Calculated properties

When the reaction Rh(hfac)(CO)2* → Rh(CF3C(O)CC(CF3)O)(CO)2* + H* on Rh(111) precovered with 4.5 C2H5 per nm² (1.57 nm² cell, hfac: hexafluoroacetylacetonate) is calculated with harmonic transition-state theory on RPBE//rev-vdW-DF2 (remark: the barrier may be too high, as the path starts above the reactants' lowest state; may be too fast, as any rise to the separated fragments isn't counted), the log10 of the reactive sticking coefficient at 300 °C, neglecting site blocking by the layer is -35.7.
We ran r²SCAN on a Zn atom (bonded to 4 O; 3.76 Å from the defect) at an O vacancy (charge +2; the missing O was bonded to 4 Zn; nearest metals Zn at 2.0 Å, Zn at 2.1 Å, Zn at 2.3 Å, Zn at 2.5 Å and Zn at 3.3 Å) in amorphous In-Zn-O with In:Zn = 1:5 (remark: not checked against measurements; a learned potential made the glass; includes a lasting rearrangement of the glass; without the cell's charged background, about 0.2 eV higher per unit of positive charge; with the core hole its sign may differ) and found that its initial-state Zn 1s core-level shift (CLS) from the mean Zn binding energy in the defect-free film is 0.14 eV and its initial-state Zn 1s core-level binding energy shift relative to the same atom in the defect-free structure is 0.16 eV.
When Bi at the coincidence interface of Mo(110) with TiN(001) (substituting for Mo 3.2 Å from the interface plane, one solute atom per 0.84 nm², matched at 12:10 surface cells, rotated by 26.2°, TiN strained by -1.9% and -4.1%) is calculated with r²SCAN (remark: not checked against measurements; an idealized interface, with no sites tried inside the TiN), the solute segregation energy, referenced to a substitutional site in bulk Mo (negative values favour segregation) is -1.21 eV.
When Pt on Sn's site in rutile SnO2 [P42/mnm] (charge +1, spin 1/2, about D2h symmetry, nucleus: Sn with 6 O at 2.05 to 2.16 Å, 3.73 Å from the atom with the most spin, mean of 4 alike) is calculated with DD-PBE0 on HSE06 geometries (remark: the isotropic part lacks core polarization), the isotropic ¹¹⁹Sn hyperfine coupling constant A_iso is 41.5 MHz and the A_dip(¹¹⁹Sn) (A∥ = A_iso + 2A_dip) is 1.57 MHz.
When hydrogen at an interstitial site in molybdenite (MoS2) [P63/mmc, #194] is calculated with HSE06 (remark: a charge may not be stable; not checked against measurements), the (+1/0) charge transition level below the CBM is 0.40 eV and the (0/−1) charge transition level below the CBM is 0.17 eV.
When a free-standing (112) film of 16 cation layers cut from tetragonal (P42/nmc) ZrO2 (indexed on a 3.6 × 3.6 × 5.2 Å cell, bare) is calculated with PBEsol on r2SCAN+rVV10 geometries (remark: not checked against measurements; it may have no barrier to the lower form; only metastable), the surface formation energy (mean of both faces) is 1.56 J/m2, the energy with respect to the bulk monoclinic (P21/c) phase is 304.2 meV per cation and the magnitude of the vacuum potential step across the slab is 0.00 eV.
When an O atom (bonded to 1 In and 2 Ga; 3.13 Å from the defect) at an O vacancy holding two H (charge +2; as one H on metal and a hydroxyl; the missing O was bonded to 1 In and 2 Ga; nearest metals Ga at 1.9 Å, Ga at 2.2 Å, In at 2.8 Å, In at 3.4 Å and In at 3.5 Å) in amorphous In-Ga-Zn-O (In:Ga:Zn = 3:1:1) is calculated with r²SCAN (remark: such values missed their lab check; a learned potential made the glass), the ¹⁷O quadrupolar coupling constant C_Q is 5.60 MHz and the EFG asymmetry parameter η is 0.50.
When a Hf atom (bonded to 4 N, and to N of the surface) of intact adsorbed Hf(NMe2)4 on a-Si3N4 with 4.3 F/nm² and 4.3 NH/nm² (adsorbate coverage of 0.86 per nm²) is calculated with r2SCAN+rVV10 (remark: one small patch, and a learned potential made the glass; the surface is metastable, as it has a lower form), the smallest bond length d(Hf–N) is 2.03 angstrom, the longest Hf-N bond distance is 2.31 angstrom, the bond length between adsorbate Hf and surface N is 2.37 angstrom and the vertical offset Δz from the highest non-H atom of the pre-adsorption surface is 1.6 angstrom.
We ran r²SCAN on a pair of substitutional In and Mn atoms on the Ag sublattice of cubic Ag [Fm-3m, #225] (108-site supercell, pair separation 5.05 Å, lattice-site separation 5.03 Å, 2 common host neighbors) and found that its closest Mn-Ag contact is 2.87 angstrom and its offset Δr(Mn) from the lattice site is 0.03 angstrom.
When an In atom (bonded to 5 O; to 6 O without the defect; 2.29 Å from the defect) at an O vacancy holding one H (charge +1; as H on metal; the missing O was bonded to 3 In and 1 Ga; nearest metals Ga at 1.9 Å, In at 2.2 Å, In at 2.3 Å, In at 2.7 Å and Zn at 3.0 Å) in amorphous In-Ga-Zn oxide (In:Ga:Zn = 3:1:2) is calculated with HSE06 on r2SCAN geometries (remark: such values missed their lab check, which had only other elements; a learned potential made the glass), the ¹¹⁵In C_Q is 96 MHz.
We ran rev-vdW-DF2 on the band of the symmetric C-H stretch of CH3 bonded to O (one mode per cell) at the reacting site before the step OMe* → O* + CH3* (earlier: OMe is adsorbed alone) on pristine Ru(0001) (1.0 nm² surface cell) (remark: not checked against measurements) and found that its IR band intensity per simulation cell (electric field along the surface normal) is 20 km/mol.
We ran r2SCAN with semicore states on an O atom (bonded to 2 In and 2 Ga at 1.93 to 2.21 Å) in amorphous In-Ga-O with In:Ga = 1:5 (defect-free, melt-quenched sample 5) (remark: such values missed their lab check; a learned potential made the glass; the sign means little, as η is near 1) and found that its ¹⁷O quadrupolar coupling constant C_Q is 1.61 MHz.
We ran r2SCAN+rVV10 on initially bare GaAs(110), after adsorbing 17.7 H per nm² (1.35 nm² cell) (remark: a rebuilt layer, which a real surface needn't reach; this method missed its lab check on level shifts) and found that its ΔE_vac vs. the unmodified surface (referenced to the potential deep in the slab) is -0.74 eV.
We ran PW6B95-D3(BJ)//ωB97X-D3(BJ) on the reactant complex of the gas-phase ligand exchange Hf(N(CH3)2)4 + AlH(CH3)2 → HfH(N(CH3)2)3 + Al(N(CH3)2)(CH3)2 (singlet) (remark: not checked against measurements) and found that its ΔH_298 with respect to the isolated reactants is -126.9 kJ/mol.
We ran DD-RSH-CAM on substitutional titanium on the aluminum site in rhombohedral AlLaO3 [R-3c, #167] (remark: this method missed its lab check on levels) and found that its luminescence band width at 300 K for capture of a hole by the defect with charge 0 is 0.77 eV.
When the reactant complex of the gas-phase abstraction Ir(Me-amd)(CO)2 + NH2 → Ir(CH3NC(CH2)NCH3)(CO)2 + NH3 (doublet; Me-amd: N,N'-dimethylacetamidinate) is calculated with PW6B95-D3(BJ)//ωB97X-D3(BJ) (remark: not checked against measurements), the ΔH_298 with respect to the isolated reactants is -17.0 kJ/mol.
We ran r2SCAN-D4//ωB97X-D3(BJ) on gas-phase e⁻ + NbCl5(OC4H8) → [NbCl5]⁺ + OC4H8 + 2 e⁻ (thf: tetrahydrofuran) (remark: not checked against measurements) and found that its reaction threshold energy from thermochemistry at 0 K is 10.95 eV.
We ran r²SCAN on an In atom (bonded to 6 O; to 5 O without the defect; 2.61 Å from the defect) at interstitial H (charge +1; as a hydroxyl; nearest metals In at 2.6 Å, In at 2.7 Å, In at 3.0 Å, In at 3.1 Å and In at 3.1 Å) in amorphous In-Zn oxide (In:Zn = 2:1) (remark: such values missed their lab check, which had only other elements; a learned potential made the glass; includes a lasting rearrangement of the glass) and found that its ¹¹⁵In C_Q is 260 MHz and its EFG asymmetry parameter η is 0.09.
We ran HSE06 on H_i near the HfO2/GaN(0001) interface (1.1 Å into the amorphous HfO2 from interface 1, the Ga face, (0001), of GaN against HfO2, bonded to 1 O at charge +1, bonded to 1 Ga + 1 Hf at charge -1) (remark: one site in one model; one charge is only metastable; the H stays a proton, with its electrons on the stack's own atoms; this method missed its lab check; includes rebonding) and found that its ε_vert(0→+1) − E_VBM(GaN) is 2.76 eV, its lattice relaxation energy following the vertical 0 → +1 transition is 2.60 eV and its ΔQ (+1/0) is 24.2 amu^½ Å.
When monoclinic ZrO2 of space group P21/c doped with Y at a 3.12% cation-site fraction and Cl at a 1.56% anion-site fraction (zero pressure, one Zr31YO63Cl SQS) is calculated with r2SCAN+rVV10, the effective coordination of Cl atoms is 3.3 and the average bond length of Cl is 2.540 angstrom.
We ran rev-vdW-DF2 on the band of the Si-O stretch of O bonded to three Al and Si (mixed with the symmetric Al-O stretch of O bonded to three Al and Si; one mode per cell) at the reacting site after the step SiMe3(NMe2) → SiMe3* + NMe2* on clean α-Al2O3(0001) surface (1.4 nm² surface cell) (remark: such values missed their lab check in r2SCAN+rVV10; other bonds also changed, which the equation doesn't show; the product may have lower forms; less sure, as it couples to atoms that were held) and found that its harmonic vibrational frequency is 685 1/cm.
When an O atom (bonded to 4 In at 2.06 to 2.23 Å) in amorphous In-Ga-Zn-O (In:Ga:Zn = 2:1:1) (defect-free, melt-quenched sample 8) is calculated with LAK on r2SCAN geometries (remark: such values missed their lab check; a learned potential made the glass), the ¹⁷O quadrupolar coupling constant C_Q is 2.00 MHz.
We ran HSE06 + one-dimensional multiphonon theory on Al on Hf's site next to a vacancy of O in monoclinic HfO2 [P21/c] (on the O site with 4 Hf neighbours at a mean 2.20 Å, net spin 0 μB at charge -1 and 1 μB at charge -2) (remark: the pair isn't bound at some charges; such values missed their lab check badly, and real capture can be far faster) and found that its direct nonradiative multiphonon electron capture cross section at T = 300 K, initial charge state -1 is 6.4e-19 cm², its direct nonradiative multiphonon electron capture cross section at T = 150 K, initial charge state -1 is 1.3e-20 cm², its direct nonradiative multiphonon electron capture cross section at T = 450 K, initial charge state -1 is 3.9e-18 cm², its electron trapping coefficient at 300 K via direct multiphonon emission, trap charge state -1 prior to capture is 6e-12 cm³/s and its activation energy of the electron capture cross-section near 300 K, charge state -1 is 0.13 eV.
When an O atom (in C3NiO3; bonded to C; one of 3 alike) of the adsorbed product of the step Ni(CO)4 → Ni(CO)3* + CO* on bare Cu(111) surface (adsorbate coverage of 1.14 per nm²) is calculated with PBEsol ΔSCF on r2SCAN+rVV10 geometries (remark: its lab check passed, but had no case like this; the product may have lower forms), the O 1s core-level binding energy (CLBE, Fermi-level reference, aligned to one measured peak) is 532.46 eV.
We ran HSE06 on N-on-O substitution close to the Al2O3/Al0.25Ga0.75N(0001) heterointerface (1.0 Å into amorphous Al2O3 from interface 1, Ga face (0001) of Al0.25Ga0.75N against Al2O3, site bonded to 2 Al + 1 Ga) (remark: one site in one model; a metastable level; not converged with the cell's size; this method missed its lab check) and found that its ε(+1/0) − E_VBM, Al0.25Ga0.75N is 0.90 eV, its thermodynamic transition level (+1/0), energy below the conduction band edge of Al0.25Ga0.75N is 2.81 eV, its thermodynamic charge-state transition energy (+1/0) measured from the valence band top of amorphous Al2O3 is 1.21 eV and its depth of the (+1/0) defect level below the conduction band edge of amorphous Al2O3 is 4.23 eV.
We ran r2SCAN+rVV10 on a single Ta atom adsorbed at an A-type, square-microfaceted step of Ir(111) and found that its dNN(Ir) at the step foot is 2.48 angstrom, its net Bader charge at the bottom of the step is 1.43 e and its absolute value of the Hirshfeld magnetic moment at the step's foot is 0.00 Bohr magnetons.
When substitutional nitrogen (N_O) near the interface in an amorphous HfO2-on-InGa3Zn2O8 stack, both layers amorphous (z = 1.5 Å into a-InGa3Zn2O8 (z = 0 at interface 1), bonding neighbors: 2 Ga, 1 Hf) is calculated with TASK (remark: one site in one model; includes a wider rearrangement of the stack; not converged with the cell's size; its depth differs with its charge; the same calculation in HSE06 missed its lab check), the thermodynamic charge-state transition energy (+5/+4) measured from the valence band top of amorphous InGa3Zn2O8 is 1.40 eV.
When gaseous [CuF]2 (name: copper monofluoride dimer) is calculated with binary-encounter-Bethe (BEB) theory on G0W0 levels//ωB97X-D3(BJ) (remark: not checked against measurements), the electron-impact ionization rate constant (Maxwellian EEDF, Te = 2 eV) is 2.2e-16 m³/s, the electron-impact ionization rate constant (Maxwellian EEDF, Te = 3 eV) is 1.8e-15 m³/s, the electron-impact ionization rate constant (Maxwellian EEDF, Te = 5 eV) is 1.1e-14 m³/s and the electron-impact ionization rate constant (Maxwellian EEDF, Te = 10 eV) is 6e-14 m³/s.
When a Ga atom (bonded to 4 O; 2.61 Å from the defect) at interstitial H (charge +1; as a hydroxyl; nearest metals Zn at 2.3 Å, Ga at 2.6 Å, In at 2.6 Å, In at 2.7 Å and Ga at 2.9 Å) in amorphous In-Ga-Zn oxide (In:Ga:Zn = 2:3:1) is calculated with HSE06 on r2SCAN geometries (remark: such values missed their lab check; a learned potential made the glass), the gallium-71 quadrupolar coupling C_Q is 15.5 MHz.
When a C atom (bonded to 3 H and C; C-C 1.48 Å) of intact adsorbed acetylacetone (enol) on hydroxylated anatase TiO2(001) slab with 4.7 terminally bound OH per nm² of surface (adsorbate coverage of 0.78 per nm²) is calculated with r2SCAN ΔSCF on r2SCAN+rVV10 geometries (remark: the real surface's full reconstruction is left out), the BE(C 1s) relative to E_vac of the surface prior to adsorption (single-line experimental calibration) is 291.18 eV.
We ran r2SCAN+rVV10 on erbium-doped Hf0.5Zr0.5O2 in the polar Pca2_1 phase, Er on 6.25% of cation sites with compensating V_O on 1.56% of O sites (εxx = εyy = 0% referred to the polar phase's (111) plane, this phase's own lowest-energy orientation, one SQS realization, Hf15Zr15Er2O63) (remark: not checked against measurements) and found that its short lattice constant of the pseudocubic cell is 5.057 angstrom, its length of the middle pseudocubic axis is 5.096 angstrom and its max(apc, bpc, cpc) is 5.255 angstrom.
When a Zn atom (with a share of the trapped electrons; neighbours O at 1.87, 2.13 and 2.18 Å; nearest metal Ga at 2.48 Å; 1.41 Å from the defect) at an O vacancy (charge 0; the missing O was bonded to 1 Ga and 2 Zn; nearest metals Zn at 1.4 Å, Ga at 1.7 Å, Zn at 1.9 Å, Ga at 3.1 Å and Ga at 3.4 Å) in amorphous Ga-Zn-O with Ga:Zn = 1:1 is calculated with HSE06 ΔSCF on r2SCAN geometries (remark: not checked against measurements; a learned potential made the glass), the Zn 2p core-level binding energy shift relative to the Zn average in the defect-free film is 0.25 eV.